First-principles data

HF-induced splitting of ScF2(H2O)-OSc(OH)2(H2O) (Sc2O3 model cluster) at its Sc–O bond under aqueous conditions, 3 extra explicit H2O, [etchant] = 1 M, incoming ligand coordinates to the metal first; r2SCAN-D4/SMD//B3LYP-D4 (remark: this method missed its lab check; includes the metal's uptake of water; the metal may hold too few waters; forms with a further bridge, which can be much lower, were left out); G_rel of the reactant complex (RC) at 25 °C, with the infinitely separated reactants set to zero -95.7 kJ/mol; Gibbs free energy of the first transition state (Sc-F bond formation) relative to the separated reactants at 25 °C -78.2 kJ/mol; ΔG_TS2 relative to the free reactants (Sc-O breaking, T = 25 °C) -88.4 kJ/mol; G_rel of the product complex (25 °C, reference: infinitely separated reactants) -103.6 kJ/mol
a-Ga-Zn-O (cation ratio Ga:Zn = 1:1), O atom (bonded to 1 Ga and 3 Zn; to 1 Ga and 2 Zn without the defect; 3.30 Å from the defect) at interstitial H (charge -1; as a hydroxyl; nearest metals Zn at 2.4 Å, Zn at 2.4 Å, Zn at 2.5 Å, Zn at 2.6 Å and Ga at 2.7 Å); HSE06 on r2SCAN geometries (remark: such values missed their lab check; a learned potential made the glass; metals trap two of the electrons; includes a lasting rearrangement of the glass); C_Q(¹⁷O) -2.70 MHz
BAs (F-43m) with Be on 3.12% of the B sites (1.1×10²¹ cm⁻³), periodic array of neutral dopants, at the undoped r2SCAN lattice, no spin-orbit coupling; TASK on r2SCAN geometries (remark: not checked against measurements); band velocity at E_F normalised to the undoped value after correction for band folding by the dopant array 0.98; Fermi-surface spectral weight of the unfolded band 94 %; Be contribution to the band at the Fermi level 2.5 %; projection of the pristine host band onto the atom the dopant replaces, at the Fermi surface 1.3 %
transfer of one hydrogen atom from AlH(CH3)2* to the surface, leaving Al(CH3)2*, on Al/Sc-terminated Al3Sc(111) with Sc preadsorbed at an areal density of 10.3 nm⁻², cell cross-section 1.16 nm^2; optB88-vdW//rev-vdW-DF2 (remark: the same calculation in rev-vdW-DF2 missed its lab check on clean surfaces' barriers; the program warned about an electronic state); activation energy of the reverse reaction from the separately adsorbed products 0.66 eV
gas-phase ligand exchange Sc(MeCp)3 + AlCl3 → Sc(MeCp)2Cl + Al(MeCp)Cl2; r2SCAN-D4//ωB97X-D3(BJ) (remark: not checked against measurements); ΔH_TS (298 K, singlet, step 1 of 2, vs. separated reactants) -91.7 kJ/mol
gaseous C2N2, name: cyanogen; binary-encounter-Bethe (BEB) theory on G0W0 levels//ωB97X-D3(BJ) (remark: not checked against measurements); electron-impact ionization rate constant (Maxwellian EEDF, T_e = 2 eV) 3.2e-17 m³/s; electron-impact ionization rate constant (Maxwellian EEDF, T_e = 3 eV) 4.6e-16 m³/s; electron-impact ionization rate constant (Maxwellian EEDF, T_e = 5 eV) 4.5e-15 m³/s; electron-impact ionization rate constant (Maxwellian EEDF, T_e = 10 eV) 3.1e-14 m³/s
free-standing ZrO2 slab (parent phase: antipolar orthorhombic Pbca, orientation: (100), cation layers: 6), orientation referred to a 10.1 Å × 5.3 Å × 5.1 Å cell, in-plane strain ε_xx = ε_yy = -3%, uncovered faces; r2SCAN+rVV10 (remark: not checked against measurements; it may have no barrier to the lower form; only metastable); surface formation energy (mean of both faces, relative to the equally strained crystal) 2.17 J/m^2; relative energy (unstrained monoclinic P21/c bulk taken as zero) 667.8 meV per cation; energy relative to the most stable structure found for this film 143 meV per cation; absolute vacuum-level difference between the two surfaces 0.03 eV
gas-phase ligand exchange Al(CH3CH(CH3)O)(CH3)2 + SiCl(CH3)3 → Al(CH3CH(CH3)O)(CH3)Cl + Si(CH3)4; r2SCAN-D4//ωB97X-D3(BJ) (remark: not checked against measurements); H(products) − H(reactants) at 298 K -54.3 kJ/mol
a-InGaZnO (In:Ga:Zn = 4:1:1), In atom (with a share of the trapped electrons; neighbours O at 2.16, 2.18, 2.30 and 2.50 Å; nearest metal Ga at 2.78 Å; 3.07 Å from the defect) at an O vacancy holding one H (charge -1; as H on metal; the missing O was bonded to 3 In; nearest metals In at 2.0 Å, In at 2.1 Å, In at 2.3 Å, In at 3.1 Å and In at 3.3 Å); r2SCAN (remark: not checked against measurements; a learned potential made the glass; metals trap two of the electrons, and in HSE06 such forms are almost never as stable as charge +1; includes a lasting rearrangement of the glass; without the cell's charged background, about 0.2 eV higher per unit of positive charge; with the core hole its sign may differ); initial-state contribution to the In 1s binding energy shift from the average over In atoms in the defect-free film 0.58 eV; initial-state In 1s core-level shift (CLS) from the same atom's binding energy in the pristine structure 0.13 eV
SiH3(NMe2) adsorbed on AlN(10-10), with one OH on each top Al and one H on each top N, associative (non-dissociative) adsorption at 1.08 nm⁻²; RPBE-D3//r2SCAN+rVV10 (remark: not checked against measurements; the surface is metastable, as it has a lower form); adsorption energy E_ads (negative = exothermic) -0.52 eV
W(110)/monoclinic HfO2(010)/W(110) with an excess of 5.6 O atoms nm⁻², Hf atom (bonded to 6 O at 1.96 to 2.61 Å; 2.8 Å from the defect's centre; 2.8 Å into the monoclinic HfO2(010) from the electrode's outer plane) at an O vacancy (3.9 Å into the monoclinic HfO2(010) from the electrode's outer plane) in a stack; LAK ΔSCF on r2SCAN geometries (remark: atoms' shifts narrowly missed their lab check; one small model of the interface; includes a wider rearrangement of the stack; a final state screened by an electron from the metal, up to 1 eV under the poorly screened one; the oxide's binding energies are probably too high); E_B^F(Hf 4f, solid) − E_B^V(Hf 4f, HfF4 gas) -9.28 eV
gaseous Ti(OMe)4(NHMe2), name: (dimethylamine)tetramethoxotitanium; B2GP-PLYP-D3(BJ)//ωB97X-D3(BJ) (remark: not checked against measurements); vertical ionisation energy (VIE) 9.27 eV; EA_ad 0.16 eV; anion VDE 0.78 eV
dried amorphous SiO2, with strained, exposed Si and 1.4 free OH per nm², reaction O-H* + InMe3 → O-InMe2* + CH4 (first ligand exchange), slab area 1.45 nm² per cell; transition-state theory on r2SCAN+rVV10 (remark: this method missed its lab check on barriers; one patch of a glass that a learned potential made); log10 reaction rate (s⁻¹ per free site, from the gas, 1 Torr, 300 °C) 4.0; log10 reaction rate (s⁻¹ per free site, from the gas, 1 Torr, 400 °C) 3.5
the reaction HCOOH* → CHOH* + O* on Ru(10-15) precovered with 1.8 (EtCp) per nm², 1.69 nm² cell; RPBE//rev-vdW-DF2 (remark: not checked against measurements; an adsorbed state may be short-lived); reaction energy with each species adsorbed separately -0.71 eV
hydroxyl-bearing (111) face of Y2O3 (bixbyite structure) with 3.1 OH per nm² in bridging sites, band of the antisymmetric deformation of CH3 bonded to Si (6 modes per cell) at the reacting site after the step O-H* + SiMe3(NMe2) → O-SiMe3* + HNMe2, supercell cross-section 1.9 nm²; rev-vdW-DF2 (remark: not checked against measurements; the product may have lower forms); infrared intensity I_⊥ (per cell, field perpendicular to the surface plane) 7.4 km/mol
ScF3(100) (5-fold-coordinated site), ligand transfer F* + Al(C2H5)3 → C2H5* + AlF(C2H5)2, which hands C2H5 to a top Sc atom (originally bonded to 5 F), 1.62 nm^2 surface supercell; HSE06-D3(BJ)//r2SCAN+rVV10 (remark: not checked against measurements; the product has a lower form); energy of reaction between the separated reactants and the separated products 1.22 eV; energy to desorb the gaseous product 2.17 eV
the reaction AlH(EtCp)* → Al(EtCp)* + H* on Al/Ru-terminated RuAl(110); harmonic transition-state theory on optB88-vdW//rev-vdW-DF2 (remark: the same calculation in rev-vdW-DF2 missed its lab check on barriers; no saddle, as the path falls straight to the products); log10 of the site-normalized backward rate constant in s⁻¹ at unit coverages, 300 °C 11.3
amorphous phase of InGaZnO4 (270 K/ps quench), O atom (bonded to 1 In and 2 Zn; 3.03 Å from the defect) at interstitial H (charge -1; as a hydroxyl; nearest metals In at 2.4 Å, In at 2.6 Å, Zn at 2.6 Å, Zn at 2.8 Å and Ga at 2.9 Å); r2SCAN (remark: such values missed their lab check; a learned potential made the glass; it may ionize in a larger cell; metals trap two of the electrons, and in HSE06 such forms are almost never as stable as charge +1; includes a lasting rearrangement of the glass); C_Q(¹⁷O) 5.05 MHz; EFG asymmetry parameter η 0.45
elementary step SiH3Cl* → SiH3* + Cl* on NiSi(111) (Ni/Si termination) precovered with 6.9 Cl nm⁻², cell cross-section 1.16 nm^2; r2SCAN+rVV10//rev-vdW-DF2 (remark: the same calculation in rev-vdW-DF2 missed its lab check on clean surfaces' barriers; the layer rearranges into a higher form than its reference, and a lower one may exist; the surface itself rearranges; DFT didn't follow the whole path); activation energy of the reverse reaction from the separately adsorbed products 1.62 eV
a-Ga-Zn-O (cation ratio Ga:Zn = 2:1), Zn atom (with a share of the trapped electrons; neighbours O at 2.00, 2.01 and 2.08 Å; nearest metal Zn at 2.39 Å; 2.55 Å from the defect) at interstitial H (charge -1; as a hydroxyl; nearest metals Ga at 2.4 Å, Zn at 2.5 Å, Zn at 3.1 Å, Ga at 3.1 Å and Zn at 3.2 Å); LAK ΔSCF on r2SCAN geometries (remark: not checked against measurements; a learned potential made the glass; it may ionize in a larger cell; metals trap two of the electrons; without the cell's charged background, about 0.2 eV higher per unit of positive charge); Zn 2p core-level binding energy shift relative to the Zn average in the defect-free film -0.71 eV
polar Pca2₁ Hf0.5Zr0.5O2 containing Mg on 6.25% of cation sites together with compensating O-site vacancies on 3.12% of O sites, biaxially strained (0%) (001) film, single Hf15Zr15Mg2O62 SQS, coherent polarization reversal by exchange of the polar and nonpolar spacer layers; r2SCAN+rVV10; transition-state volume per cation 33.43 Å³; computed bandgap (at the transition state) 4.32 eV
amorphous In-Ga oxide (In:Ga = 1:5), O atom (bonded to 3 Ga at 1.88 to 1.98 Å), defect-free, quenched sample 6; r2SCAN with semicore states (remark: such values missed their lab check; a learned potential made the glass); C_Q(¹⁷O) 6.63 MHz
Ge(100)-(2×1), with one H on each dimer atom, C atom (in C4H10AlO; bonded to 3 H and C; one of 2 alike) of the adsorbed product of the step Ge-H* + AlMe2(OiPr) → Ge-AlMe(OiPr)* + CH4, coverage 0.78 per nm²; HSE06 ΔSCF on r2SCAN+rVV10 geometries (remark: not checked against measurements; the product may have lower forms); C 1s binding energy shift relative to C bonded to 3 H and C in gas-phase AlMe2(OiPr) -0.99 eV
PtAl2 (Fm-3m), fluorite-type structure, in biaxial tension in (100), equal strains in the plane, free along its normal; r2SCAN (remark: past the first instability in r2SCAN); average biaxial true stress at 24% equibiaxial strain 23.8 GPa; average biaxial true stress at 26% equibiaxial strain 23.7 GPa; average biaxial true stress at 28% equibiaxial strain 23.5 GPa; average biaxial true stress at 30% equibiaxial strain 23.1 GPa